DFT results

Task: estimate the rSCAN result for SrAg₂Te₂ (I4/mmm).
Answer: mean electron mass 0.24 m_e

Q: What does DFT (PBEsol) give for ZrSc₇Pt₄Zn₂ (R-3m) (far pair)?
A: The density of states within about 0.4 eV of the Fermi level is 0.786 states/eV per atom and the interaction energy of the pair (negative for attraction) is 0.004 eV.